[r²SCAN] monoclinic hafnium(IV) oxide, substitutional Ca impurity at the Hf site next to a substitutional Zr impurity at the Hf site, charge -2 (remark: such values missed their lab check): initial-state O 1s core-level shift (ΔBE) from pristine bulk for one atom in the shell 3.0 Å from the defect center, ranked 2nd of the shell's 3 site classes by decreasing value = -0.42 eV, initial-state O 1s core-level binding-energy shift relative to the perfect crystal (single atom 3.0 Å from the defect center, highest value among 3 inequivalent sites at that distance) = -0.36 eV, initial-state O 1s core-level binding energy shift relative to the pristine crystal for an atom 3.4 Å from the defect center = -0.84 eV, oxygen 1s initial-state core-level shift (CLS) in binding energy with respect to the pristine crystal, for the one atom with the lower value among 2 inequivalent types 3.8 Å from the center of the defect = -0.79 eV, initial-state O 1s core-level binding energy shift relative to the pristine crystal for an atom 3.8 Å from the defect center (higher value of 2 inequivalent site types at that distance) = -0.34 eV, initial-state O 1s core-level binding energy shift relative to the pristine crystal for an atom 4.1 Å from the defect center = -0.35 eV
[r²SCAN] hafnium zirconate (HfZrO4) (space group #7), substitutional F impurity at the O site next to a substitutional Y impurity at the Zr site, polar orthorhombic phase, Hf and Zr in alternate (001) planes, charge -2, on the O site with 2 Zr at 2.04 to 2.16 Å and 1 Hf at 2.13 Å (remark: such values missed their lab check): O 1s core-electron binding energy shift ΔCEBE referenced to defect-free bulk (initial-state model, mean of 2 atoms at a distance of 2.3 Å from the defect centre) = -0.43 eV, mean O 1s BE shift vs. defect-free bulk in the initial-state approximation (2 atoms 2.8 Å from the defect centre, lower-valued of 2 groups at this distance) = -0.51 eV, initial-state O 1s core-level binding energy shift relative to the pristine crystal for an atom 2.8 Å from the defect center (higher value of 2 inequivalent site types at that distance) = -0.45 eV, oxygen 1s initial-state core-level shift (CLS) in binding energy with respect to the pristine crystal, for the one atom with the lower value among 2 inequivalent types 3.0 Å from the center of the defect = -0.40 eV, initial-state O 1s core-level binding energy shift relative to the pristine crystal for an atom 3.0 Å from the defect center (higher value of 2 inequivalent site types at that distance) = -0.24 eV, initial-state O 1s core-level binding energy shift relative to the pristine crystal for an atom 3.3 Å from the defect center = -0.22 eV
[r²SCAN] monoclinic zirconium(IV) oxide, substitutional Ge impurity at the Zr site next to a substitutional Ge impurity at the Zr site, charge -2 (remark: such values missed their lab check): initial-state O 1s core-level binding energy shift relative to the pristine crystal for an atom 1.3 Å from the defect center = -0.41 eV, initial-state O 1s core-level binding energy shift relative to the pristine crystal for an atom 2.0 Å from the defect center = -0.02 eV, initial-state O 1s core-level binding energy shift relative to the pristine crystal for an atom 2.3 Å from the defect center = -0.18 eV, initial-state O 1s core-level binding energy shift relative to the pristine crystal for an atom 2.4 Å from the defect center = -0.21 eV, initial-state O 1s core-level binding energy shift relative to the pristine crystal for an atom 2.9 Å from the defect center = -0.39 eV, initial-state O 1s core-level binding energy shift relative to the pristine crystal for an atom 3.0 Å from the defect center = -0.05 eV
[r²SCAN] HfSiO4 (space group I41/amd), Cu on Hf's site, charge -3 (remark: such values missed their lab check): O 1s core-electron binding energy shift ΔCEBE referenced to defect-free bulk (initial-state model, mean of 4 atoms at a distance of 2.2 Å from the defect centre) = -1.72 eV, O 1s core-electron binding energy shift ΔCEBE referenced to defect-free bulk (initial-state model, mean of 4 atoms at a distance of 2.5 Å from the defect centre) = -1.74 eV
[r²SCAN] beta-gallium sesquioxide, substitutional Ca impurity at the Ga site next to a missing O atom, charge +1, on the Ga site with 4 O at 1.84 to 1.87 Å, the O site with 3 Ga at 1.84 to 1.94 Å and the Ga site with 6 O at 1.94 to 2.07 Å (remark: such values missed their lab check): initial-state O 1s core-level binding energy shift relative to the pristine crystal for an atom 4.4 Å from the defect center = -0.28 eV